Calculated properties

We ran GFN1-xTB (tight binding) on GaAl2PAs2 (P3m1) (-1% biaxial strain in the (0001) plane) and found that its average volume per atom is 21.8 A^3/atom.

When tetragonal Ca4PBiO (I4mm) (+0.5% biaxial strain in the (100) plane) is calculated with PET-MAD-S 1.6 (machine-learned potential), the elastic strain energy is 0.396 meV/atom and the average in-plane normal stress (+ tensile, − compressive) is 0.525 GPa.

When hexagonal molybdenum mononitride (MoN) (P63/mmc) (-1.6% biaxial strain in the (0001) plane) is calculated with r2SCAN, the density of states N(E) averaged over approximately EF ± 0.2 eV is 0.338 states/eV per atom, the elastic strain energy is 12.01 meV/atom and the average in-plane normal stress (+ tensile, − compressive) is -12.54 GPa.

We ran RPBE on GaAl2P3 (P3m1) and found that its conduction-band effective mass is 0.34 mₑ.

We ran PBE+D3 on β-gallium monosulfide (-2.25% biaxial strain in the (0001) plane, other dimensions held) (remark: without LO-TO splitting) and found that its highest-frequency Γ mode without LO–TO splitting is 382 cm-1. As measured, unstrained GaS (β, P63/mmc) has a highest zone-centre phonon of 357.6 cm⁻¹ (298 K, A1g mode, Raman).

When monoclinic ordered Sr0.5Ca0.5Cd2Bi2 (P2/m) (-3% biaxial strain in the (001) plane) is calculated with PBEsol (remark: doubtful: the average over energy may be far from the value at the Fermi level itself, and can even change the other way), the density of states N(E) averaged over approximately EF ± 0.2 eV is 0.066 states/eV per atom.

When trigonal Sn4C3Ge (P3m1) is calculated with PBE (remark: doubtful: it includes the strain energy of another functional's geometry), the E_f is 0.75 eV/atom.

We ran PBEsol on cubic CuCs2AsBr6 (Fm-3m) (remark: doubtful: the gap is so narrow that the bands may be inverted) and found that its hole effective mass mh* harmonically averaged over directions is 0.345 mₑ.

When tetragonal NbZrPbSrO6 (I-4) is calculated with MACE-MPA-0 (machine-learned potential), the average volume per atom is 14.1 A^3/atom.

We ran PBE on Rb3K3Ag2O2 (P-4m2) and found that its lowest Γ-point phonon frequency excluding acoustic modes (imaginary reported as negative) is 34.35 cm-1.

We ran MACE-MPA-0 (machine-learned potential) on monoclinic NiPtGeSi (P21/m) and found that its average volume per atom is 14.6 A^3/atom.

When hexagonal ordered GaTe0.5Se0.5 (P-6m2) (at 8 GPa) is calculated with PBE+D3(BJ), the lowest Γ-point phonon frequency excluding acoustic modes (imaginary reported as negative) is 37.18 cm-1.

When cubic Cu2AgGe (F-43m) (at 6 GPa) is calculated with MS2, the density of states N(E) averaged over approximately EF ± 0.2 eV is 0.217 states/eV per atom and the mean Fermi speed is 10.65 10⁵ m/s.

We ran LDA on CuSe (P4/nmm) (-0.8% uniaxial strain along [110]) and found that its computed band gap is 0.00 eV.

We ran RPBE on monoclinic magnesium metasilicate (MgSiO3) (C2/m) and found that its hole effective mass mh* harmonically averaged over directions is 2.622 mₑ.

When 1T-hafnium(IV) sulfide (P-3m1) (+3% biaxial strain in the (0001) plane) is calculated with PBE+D3(BJ), the average volume per atom is 22.5 A^3/atom.